{"formula": "K4BeSb2", "sg": "R-3m", "xc": "r²SCAN+rVV10", "density [g/cm³]": 2.44, "energy above competing phases [meV/atom]": 0, "cohesive energy [eV/atom]": 2.36}